Q: What does DFT-HSE06 give for Pt4GeS5 (space group R-3m, rhombohedral)?
A: The average volume per atom is 16 Å3/atom.

Task: estimate the DFT-PBEsol result for CuVO2 (space group P63/mmc, hexagonal) (on the lattice of ScCuO2).
Answer: mean nearest-neighbour (NN) spacing 1.920 Å and average V-site bond length (6 nearest neighbors) 2.082 Å